Calculated properties

ScAl<sub>4</sub>Bi<sub>4</sub> (Pm, monoclinic) was studied in r2SCAN+rVV10, where its density equals 7.28 g/cm³, its energy above the convex hull of competing phases equals 78 meV/atom, its cohesive energy equals 3.40 eV per atom and its D(E<sub>F</sub>) equals 0.33 per eV per atom.
Within DFT-r2SCAN, VMoCoAgZnSi (P4/nmm, tetragonal) is found to have a density of 8.13 g/cm³, an energy above the convex hull of competing phases of 242 meV/atom, a cohesive energy of 4.09 eV per atom and a D(E<sub>F</sub>) of 0.63 per eV per atom.
Zn2Sc2S5 (P-3m1) was studied in r2SCAN+rVV10, where its density equals 3.36 g/cm³, its energy above the convex hull of competing phases equals 127 meV/atom and its cohesive energy equals 4.56 eV per atom.
Within DFT-r2SCAN, vaterite-type YBO3 (C2/c) is found to have a density of 4.50 g/cm³, an energy above the convex hull of competing phases of -83 meV/atom and a cohesive energy of 7.14 eV per atom.
Within r2SCAN+rVV10, Ni2ZnAs2 (P63mc) is found to have a density of 7.67 g/cm³, an energy above the convex hull of competing phases of 38 meV/atom, a cohesive energy of 3.77 eV per atom and a D(E<sub>F</sub>) of 0.40 per eV per atom.
Within DFT-r2SCAN, Ti<sub>3</sub>CrCo<sub>4</sub>Si<sub>4</sub> (P-62m, hexagonal) is found to have a density of 5.98 g/cm³, an energy above the convex hull of competing phases of 42 meV/atom, a cohesive energy of 5.22 eV per atom and a D(E<sub>F</sub>) of 0.54 per eV per atom.
Ta4Fe3Co3Si2 (P-6m2) was studied in DFT-r2SCAN, where its density equals 12.12 g/cm³, its cohesive energy equals 6.16 eV per atom and its D(E<sub>F</sub>) equals 0.691 per eV per atom.
ZnAl<sub>2</sub>SiO<sub>6</sub> (Cmce, orthorhombic) was studied in DFT-r2SCAN, where its density equals 4.28 g/cm³, its energy above the convex hull of competing phases equals 32 meV/atom and its cohesive energy equals 5.94 eV per atom.
Within r2SCAN+rVV10, Co<sub>2</sub>Zr<sub>2</sub>TaN<sub>5</sub> (Cm, monoclinic) is found to have a density of 8.38 g/cm³, an energy above the convex hull of competing phases of 96 meV/atom and a cohesive energy of 6.56 eV per atom.
Within r2SCAN+U+rVV10, Ti<sub>2</sub>SnO<sub>4</sub> (Imm2, orthorhombic) is found to have a density of 5.06 g/cm³, an energy above the convex hull of competing phases of 48 meV/atom and a D(E<sub>F</sub>) of 0.23 per eV per atom.
Within DFT-r2SCAN, NiTi<sub>2</sub>NbN<sub>5</sub> (R3m, rhombohedral) is found to have a density of 5.51 g/cm³, an energy above the convex hull of competing phases of 227 meV/atom, a cohesive energy of 5.91 eV per atom and a D(E<sub>F</sub>) of 0.28 per eV per atom.
SrCdAlF<sub>7</sub> (P4mm, tetragonal) was studied in DFT-r2SCAN, where its density equals 4.53 g/cm³, its energy above the convex hull of competing phases equals 129 meV/atom and its cohesive energy equals 4.72 eV per atom.
Within DFT-r2SCAN, ReFe4 (I4/mmm) is found to have a density of 11.16 g/cm³, an energy above the convex hull of competing phases of 17 meV/atom, a cohesive energy of 5.22 eV per atom and a D(E<sub>F</sub>) of 0.44 per eV per atom.
TiSbCO5 (C2/m) was studied in r2SCAN+U+rVV10, where its density equals 3.80 g/cm³ and its energy above the convex hull of competing phases equals 74 meV/atom.
Ti<sub>6</sub>VTc<sub>3</sub>O<sub>20</sub> (I4<sub>1</sub>md, tetragonal) was studied in r2SCAN+U, where its density equals 4.97 g/cm³ and its energy above the convex hull of competing phases equals 12 meV/atom.
NbVS3 (P-3c1) was studied in r2SCAN+rVV10, where its density equals 4.57 g/cm³, its energy above the convex hull of competing phases equals 20 meV/atom and its cohesive energy equals 5.54 eV per atom.
antiperovskite Ce<sub>3</sub>AlN (Pm-3m, cubic) was studied in DFT-r2SCAN, where its density equals 6.46 g/cm³, its cohesive energy equals 4.94 eV per atom and its D(E<sub>F</sub>) equals 1.154 per eV per atom.
Within DFT-r2SCAN, In<sub>3</sub>Ti<sub>2</sub>S<sub>8</sub> (Imm2, orthorhombic) is found to have a density of 4.01 g/cm³, an energy above the convex hull of competing phases of 29 meV/atom and a cohesive energy of 4.17 eV per atom.
Within DFT-r2SCAN, Pu<sub>5</sub>AgHg<sub>2</sub> (I4/mmm, tetragonal) is found to have a density of 13.67 g/cm³, an energy above the convex hull of competing phases of -12 meV/atom, a cohesive energy of 2.73 eV per atom and a D(E<sub>F</sub>) of 1.63 per eV per atom.
TiRuO<sub>4</sub> (I4<sub>1</sub>md, tetragonal) was studied in DFT-r2SCAN, where its density equals 5.59 g/cm³, its energy above the convex hull of competing phases equals 44 meV/atom and its cohesive energy equals 5.94 eV per atom.
Ta<sub>2</sub>PtSn<sub>3</sub> (P3m1, trigonal) was studied in DFT-r2SCAN, where its density equals 10.36 g/cm³, its energy above the convex hull of competing phases equals 87 meV/atom, its cohesive energy equals 5.43 eV per atom and its D(E<sub>F</sub>) equals 0.43 per eV per atom.
SrIr<sub>2</sub>O<sub>5</sub> (Pbcm, orthorhombic) was studied in DFT-r2SCAN, where its density equals 9.71 g/cm³, its energy above the convex hull of competing phases equals 43 meV/atom, its cohesive energy equals 5.25 eV per atom and its D(E<sub>F</sub>) equals 0.35 per eV per atom.
Within DFT-r2SCAN, Gd<sub>2</sub>Zn<sub>2</sub>O<sub>5</sub> (R-3m, rhombohedral) is found to have a density of 5.98 g/cm³, an energy above the convex hull of competing phases of 269 meV/atom and a cohesive energy of 5.32 eV per atom.
Within DFT-r2SCAN, Y4ZrSi (C2/m) is found to have a density of 4.69 g/cm³, an energy above the convex hull of competing phases of 124 meV/atom, a cohesive energy of 4.73 eV per atom and a D(E<sub>F</sub>) of 0.84 per eV per atom.
Within DFT-r2SCAN, Ti<sub>2</sub>VCoZnSi (P-4m2, tetragonal) is found to have a density of 6.07 g/cm³, an energy above the convex hull of competing phases of 125 meV/atom, a cohesive energy of 4.56 eV per atom and a D(E<sub>F</sub>) of 0.32 per eV per atom.
Within DFT-r2SCAN, Zn<sub>3</sub>InAlN<sub>4</sub> (Pna2<sub>1</sub>, orthorhombic) is found to have a density of 5.95 g/cm³, an energy above the convex hull of competing phases of 51 meV/atom and a cohesive energy of 3.64 eV per atom.
Within DFT-r2SCAN, B<sub>2</sub>S (P-3m1, trigonal) is found to have a density of 2.94 g/cm³, an energy above the convex hull of competing phases of 476 meV/atom, a cohesive energy of 5.04 eV per atom and a D(E<sub>F</sub>) of 0.18 per eV per atom.
Y<sub>3</sub>Co<sub>6</sub>Al<sub>2</sub> (Im-3m, cubic) was studied in DFT-r2SCAN, where its density equals 6.33 g/cm³, its energy above the convex hull of competing phases equals 26 meV/atom, its cohesive energy equals 4.61 eV per atom and its D(E<sub>F</sub>) equals 0.82 per eV per atom.
Within r2SCAN+rVV10, Zn3CoTe5 (Pmma) is found to have a density of 6.32 g/cm³, an energy above the convex hull of competing phases of 112 meV/atom, a cohesive energy of 2.81 eV per atom and a D(E<sub>F</sub>) of 0.23 per eV per atom.
Within r2SCAN+U, MgNiZrO4 (Pnma) is found to have a density of 5.56 g/cm³ and an energy above the convex hull of competing phases of 156 meV/atom.
Gd<sub>2</sub>InGe<sub>2</sub> (P4/mbm, tetragonal) was studied in DFT-r2SCAN, where its density equals 8.18 g/cm³, its cohesive energy equals 4.42 eV per atom and its D(E<sub>F</sub>) equals 0.50 per eV per atom.
Within DFT-r2SCAN, Ag<sub>2</sub>TiO<sub>3</sub> (Cmc2<sub>1</sub>, orthorhombic) is found to have a density of 5.86 g/cm³ and an energy above the convex hull of competing phases of 88 meV/atom.